Computed values

1. TaNbC2 (P-6), P = 8 GPa: optB88-vdW density of states within about 0.4 eV of the Fermi energy 0.559 states/eV per atom
2. MgCd2PAs (P3m1): LDA elastic stiffness c44 26.18 GPa